SG4 gives TiNb₂Ru₄Al [R3m, rhombohedral] (R3m ordered phase, 50% dissimilar pairs) (remark: doubtful: it includes the strain energy of another functional's geometry) an energy relative to the R-3m order with 100% unlike pairs of 10.03 meV/atom.